DFT results

formula, space group, method, remark, ΔE (vs. Pmm2 phase) [meV per atom]
B2 CoFe, Pm-3m, AM05, doubtful: it includes the strain energy of another functional's geometry, -42.07
Hf1 O6 Pb2 Ti1, P4mm, r2SCAN, doubtful: it includes the strain energy of another functional's geometry, -5.50
Mo1 Re3, P6̄m2, SCAN, doubtful: it includes the strain energy of another functional's geometry, -7.62
PZT 50/50, P4mm, PBE, doubtful: it includes the strain energy of another functional's geometry, -6.83
Ta2S5, Pbam, PBEsol, -, -20.70
Ba2 O6 Sn1 Ti1, Fm3̄m, revPBE, doubtful: it includes the strain energy of another functional's geometry, -0.31
K2 Nb1 S6 Ta1, P4/mmm, PBEsol, doubtful: it includes the strain energy of another functional's geometry, -18.79
Ba1 O6 Sr1 Zr2, Cmmm, PBEsol, doubtful: it includes the strain energy of another functional's geometry, -5.94
Ta2O5, Cmmm, PBE, -, -43.10
O6 Sr2 Ti1 Zr1, P4mm, r2SCAN+rVV10, doubtful: it includes the strain energy of another functional's geometry, 2.68
Pb2 S1 Se1, P4/mmm, SevenNet-0 (machine-learned potential), -, 0.32
Si1 Sn1, Fm3̄m, GFN1-xTB (tight binding), -, -104.2
Pb2 S6 Sn1 Ti1, Pm, LDA, doubtful: it includes the strain energy of another functional's geometry, -4.86
N2 Nb1 Ti1, P4/mmm, LDA, doubtful: it includes the strain energy of another functional's geometry, -110.7
O6 Sn2 Ti1 Zr1, R3m, PBEsol+U, doubtful: it includes the strain energy of another functional's geometry, -6.17
B2 cobalt aluminide, -, r2SCAN, doubtful: it includes the strain energy of another functional's geometry, -275.1
Sr2ZrSnO6, P4mm, rigid-ion Morse (force field), -, 0.00
2H-SiGe, -, r2SCAN+rVV10, -, 16.19
Sn2SSe, R-3m, PW91, doubtful: it includes the strain energy of another functional's geometry, -5.43
Hf1 O6 Pb2 Zr1, Pm, LDA, doubtful: it includes the strain energy of another functional's geometry, -1.88
Mg1 O2 Zn1, R3̄m, PET-OMAD-S (machine-learned potential), -, 3.87
niobium pentoxide, Pbam, PBE+D2, doubtful: it includes the strain energy of another functional's geometry, 52.32
O6 Pb2 Sn1 Zr1, R3m, r2SCAN, doubtful: it includes the strain energy of another functional's geometry, -23.24
O6 Pb2 Sn1 Ti1, Fm3̄m, PBE, -, 21.61